1. baddeleyite-type HfO₂, Ta_Hf-Hᵢ associate, charge +1, spin 1/2, about C1 symmetry, nucleus: Hf with 7 O at 2.04 to 2.24 Å, 3.37 Å from the atom with the most spin: DD-PBE0 on HSE06 geometries (remark: this charge is never the stable one) atomic spin population (Voronoi partitioning) 0.011 electrons
2. 4H-SiC (P6₃mc, #186), Ti_Si-Oᵢ associate, 4H polytype, charge +1, spin 1/2, on the quasi-cubic site of Si, about Cs symmetry, nucleus: Si with 1 O at 1.69 Å and 3 C at 1.83 to 1.86 Å, 2.67 Å from the atom with the most spin: DD-PBE0 on HSE06 geometries atomic spin population (Voronoi partitioning) 0.012 electrons
3. Si-I, Au_Si-S_Si associate, charge +1, spin 1, about C3v symmetry, nucleus: Si with 4 Si at 2.34 to 2.36 Å, 3.85 Å from the atom with the most spin, mean of 6 alike: DD-PBE0 on HSE06 geometries (remark: the ground state is unsure) atomic spin population (Voronoi partitioning) 0.044 electrons
4. HfZrO4 (Pc), Ti on Hf's site next to interstitial H, polar orthorhombic phase, Hf and Zr in alternate (001) planes, charge 0, spin 1/2, about C1 symmetry, nucleus: Ti with 7 O at 2.08 to 2.36 Å and 1 H at 2.30 Å, part of the defect and with the most spin: PBEsol on HSE06 geometries atomic spin population (Voronoi partitioning) 0.826 electrons